Simulation summary

| compound | symmetry | method | remark | formation energy from the elements [eV per atom] |
|---|---|---|---|---|
| rhombohedral Sc2GeTe | R3m | MS0 | - | -1.02 |
| ZrVNb2N4 | P3m1 | MACE-MPA-0 (machine-learned potential) | - | -1.19 |
| orthorhombic TiRuCN | Pmm2 | MACE-MPA-0 (machine-learned potential) | - | -0.25 |
| orthorhombic TaW4Nb | Cmm2 | HSE06 | doubtful: it includes the strain energy of another functional's geometry | -0.03 |
| tetragonal MgScCuPt | P4mm | HSE06 | doubtful: it includes the strain energy of another functional's geometry | -0.70 |
| orthorhombic TaAu3 | Pmmn | LDA | doubtful: it includes the strain energy of another functional's geometry | -0.06 |
| hexagonal Zr2MoB6 | P6/mmm | SevenNet-0 (machine-learned potential) | - | -0.82 |
| hexagonal Sc3PdGa3Ge2 | P-62m | SevenNet-0 (machine-learned potential) | - | -0.77 |